DFT results

PBE predicts that PbSnSTe (space group Pmmn, no. 59) has an E_f of -0.4 eV per atom.